First-principles data

| crystal | space group | case | functional | result |
|---|---|---|---|---|
| MgBe3Ge4P8 | C2 | - | MACE-MPA-0 (machine-learned potential) | E_mix (ref. MgGeP2 and BeGeP2, both I-42d) 36.28 meV per atom |
| Y4SiAs2Se | I-4m2 | (100) surface, 5.7 Å thick film | r2SCAN+D3(BJ) | E_vac − EF 3.8 eV |